Simulation summary

Formula & Space group & Functional & Resistivity at 300 K [μΩ cm] \\
\hline
ZrCuPdAl & F$\bar{4}$3m & PBEsol & 46.8 \\